Computed values

When α-zinc orthovanadate is calculated with r2SCAN, the formation enthalpy is -2.15 eV per atom.
We ran r2SCAN on neutral H at an interstitial site (H_i) in PtHfGe in P31m, No. 157 (27 atoms/cell) and found that its mean density of states in a window of roughly ±0.4 eV centred on EF is 0.300 states/eV per atom.